1. Na2Zn (#62): r²SCAN+rVV10 E_f 0.1 eV/atom
2. NaCdF3 (Pnma): r2SCAN meta-GGA E_f -2.6 eV/atom
3. TaOF3 (tantalum oxide trifluoride) (#63): r²SCAN+rVV10 E_f -3.4 eV/atom
4. BaHgPb (#194): r²SCAN+rVV10 E_f -0.6 eV/atom
5. Si2P3 (#44): r2SCAN meta-GGA E_f 0.0 eV/atom
6. Hg2SCN (Cm): r²SCAN+D4 E_f 0.2 eV/atom
7. TlSbCl6 (R-3): r²SCAN+rVV10 E_f -1.1 eV/atom
8. Tl3TmU5O18 (#2): r2SCAN meta-GGA E_f -2.9 eV/atom
9. Cs2ZnBr4 (caesium tetrabromozincate) (#62): r²SCAN+rVV10 E_f -1.7 eV/atom
10. RbLiS (#129): r2SCAN meta-GGA E_f -1.4 eV/atom
11. Tm4Pt17Al3 (P4/mmm): r2SCAN meta-GGA E_f -1.1 eV/atom
12. Ba2CdWO6 (#164): HSE06 hybrid DFT E_f -2.2 eV/atom
13. NaGaTe2 (#122): r2SCAN meta-GGA E_f -0.7 eV/atom
14. Cs6TlPb8 (#148): r2SCAN meta-GGA E_f -0.3 eV/atom
15. Sr2TiNbO5S (#99): r2SCAN meta-GGA E_f -3.0 eV/atom
16. Cs2TiS3 (#107): r2SCAN meta-GGA E_f -1.4 eV/atom
17. RbKTa2O6 (#8): r2SCAN meta-GGA E_f -2.9 eV/atom
18. LuSi (lutetium monosilicide) (#63): DFT-LDA E_f -0.9 eV/atom
19. NaBaBO3 (C2/m): r²SCAN+rVV10 E_f -2.8 eV/atom
20. Ba2HfSbO6 (Cmmm): r2SCAN meta-GGA E_f -2.9 eV/atom
21. Li2HgGeTe4 (I-4): HSE06 hybrid DFT E_f -0.5 eV/atom
22. Li2MgSn (Fm-3m): r2SCAN meta-GGA E_f -0.4 eV/atom
23. LuYBi2 (#166): r2SCAN meta-GGA E_f -1.0 eV/atom
24. Tl3BO3 (P63/m): r2SCAN meta-GGA E_f -1.5 eV/atom